Calculations on the band of the C-Si stretch of SiH3 bonded to C (mixed with the skeletal bend at C bonded to four Si; one mode per cell) at the reacting site after the step SiH4(g) → SiH3* + H* (at the two atoms of one dimer (bare Si and bare C)) on clean Si(001)-2×1 (2.4 nm² cell) with rev-vdW-DF2 (remark: not checked against measurements; another conformer than in r2SCAN+rVV10; the product may have lower forms) yield a surface-normal component of the infrared intensity per cell of 0.8 km/mol.

Calculations on the band of the N-C stretch of CH2 bonded to C and N (mixed with the N-C stretch of CH3 bonded to N; the higher in wavenumber of 2 such; 3 modes per cell) at the reacting site after the step Si-H* + Hf(NEtMe)4 → Si-Hf(NEtMe)3* + HNEtMe on Si0.5Ge0.5(100)-(2×1), with one H on each dimer atom (1.2 nm² cell) with PBEsol (remark: not checked against measurements; one random arrangement of the alloy; the product may have lower forms) yield a surface-normal component of the infrared intensity per cell of 9.1 km/mol.

Calculations on the band of the umbrella of CH3 bonded to N (2 modes per cell) at the reacting site before the step O-H* + O-SiMe2(NMe2)* → (O)2SiMe2* + HNMe2 (earlier: SiMe2(NMe2)2 binds at O-H and loses NMe2 as HNMe2) on hydroxylated α-Al2O3(0001), with 15.3 bridging OH per nm² (1.4 nm² cell) with PBEsol (remark: not checked against measurements; rough, from few k-points) yield an infrared intensity per cell, sum of the two in-plane polarizations of 3.6 km/mol.

With r2SCAN+rVV10, we obtain for the band of the bend of NH bonded to two Si (the 3rd highest in wavenumber of 3 such; one mode per cell) at the reacting site after the step N-HfCl3* + NH3 → N-HfCl2(NH2)* + HCl (earlier: HfCl4 binds at N-H and loses Cl as HCl) on β-Si₃N₄(0001) with 6.0 NH₂/nm² and 6.0 NH/nm² (cell area 1.5 nm²) (remark: not checked against measurements; the product may have lower forms; less sure, as it couples to atoms that were held) a surface-normal component of the infrared intensity per cell of 5.1 km/mol.

Calculations on the band of the O-H stretch of hydrogen-bonded OH bonded to Si (the lower in wavenumber of 2 such; one mode per cell) at the reacting site after the step Hf-O-H* + InMe3 → Hf-O-InMe2* + CH4 (earlier: HfCl4 binds at O-H and loses Cl as HCl, then H2O replaces the grafted group's Cl with OH, releasing HCl (three times)) on α-cristobalite SiO₂(101) with a single-silanol density of 4.9 nm⁻² (cell area 1.6 nm²) with PBEsol (remark: not checked against measurements; noisy force constants; the product may have lower forms) yield a surface-normal component of the infrared intensity per cell of 420 km/mol.

With rev-vdW-DF2, we obtain for the band of the antisymmetric N-C stretch of CH3 bonded to N (mixed with the rock of CH3 bonded to N; the lower in wavenumber of 2 such; one mode per cell) at the reacting site after the step SiMe3* → SiMe2* + Me* (earlier: SiMe3(NMe2) dissociates at its bond to NMe2) on clean Al(111) (cell area 1.1 nm²) (remark: not checked against measurements; the product may have lower forms) a surface-normal component of the infrared intensity per cell of 0.0 km/mol.

Calculations on the band of the bend of OH bonded to Ga and In (the 2nd highest in wavenumber of 4 such; one mode per cell) at the reacting site before the step O-H* + O-AlCl2* → (O)2AlCl* + HCl (earlier: AlCl3 monomer binds at O-H and loses Cl as HCl) on amorphous InGaZnO₄ surface carrying 6.9 × 10¹⁴ OH/cm² (cell area 1.2 nm²) with r2SCAN+rVV10 (remark: not checked against measurements; one small patch, and a learned potential made the glass; other bonds also changed, which the equation doesn't show) yield a surface-normal component of the infrared intensity per cell of 13 km/mol.

Calculations on the band of the Mo-O stretch of O bonded to Mo (one mode per cell) at the reacting site after the step O-H* + O-MoO2Cl* → (O)2MoO2* + HCl (earlier: MoO2Cl2 binds at O-H and loses Cl as HCl) on hydroxylated monoclinic HfO2(-111), with 2.3 terminal OH and 2.3 bridging OH per nm² (1.3 nm² cell) with PBEsol (remark: not checked against measurements; other bonds also changed, which the equation doesn't show; the product may have lower forms) yield a surface-normal component of the infrared intensity per cell of 130 km/mol.

Calculations on the band of the Mo-Cl stretch of Cl bonded to Mo (mixed with the skeletal bend at Mo bonded to Cl, two O and S; one mode per cell) at the reacting site after the step S-H* + MoO2Cl2 → S-MoO2Cl* + HCl on Ge(100)-(2×1), with one SH and one H on each dimer, and every SH on the same side of the row (1.3 nm² cell) with r2SCAN+rVV10 (remark: not checked against measurements; the product may have lower forms) yield a surface-normal component of the infrared intensity per cell of 0.0 km/mol.

With PBEsol, we obtain for the band of the bend of CH bonded to two C and Mo (the lower in wavenumber of 2 such; one mode per cell) at the reacting site after the step RuCp2 → Ru(C5H5)* + C5H5* on clean Mo(110) (cell area 1.1 nm²) (remark: not checked against measurements; the product may have lower forms) a surface-normal component of the infrared intensity per cell of 2.1 km/mol.

Calculations on the band of the wag of CH2 bonded to C and two Ru (mixed with the twist of CH2 bonded to C and two Ru; the higher in wavenumber of 2 such; one mode per cell) at the reacting site after the step Et* → CH2=CH2* + H* (earlier: Et is adsorbed alone) on clean Ru(0001) (cell area 1.0 nm²) with r2SCAN+rVV10 (remark: not checked against measurements; the product may have lower forms) yield a surface-normal component of the infrared intensity per cell of 0.1 km/mol.

Calculations on the band of the antisymmetric deformation of CH3 bonded to N (the lower in wavenumber of 2 such; one mode per cell) at the reacting site after the step SiMe3* → SiMe2* + Me* (earlier: SiMe3(NMe2) dissociates at its bond to NMe2) on clean Ir(111) (cell area 1.0 nm²) with PBEsol (remark: not checked against measurements; the product may have lower forms) yield a surface-normal component of the infrared intensity per cell of 0.0 km/mol.